{"formula": "Na3BiSb2Te6", "sg": "C2/m", "xc": "r2SCAN meta-GGA", "average nearest-neighbor distance around Bi (CN = 6) [Å]": 3.149, "average nearest-neighbor distance around Sb (CN = 6) [Å]": 3.094}
{"formula": "ScBi3Se2Te4", "sg": "Pm", "xc": "r2SCAN+D3(BJ)", "average nearest-neighbor distance around Bi (CN = 6) [Å]": 3.078}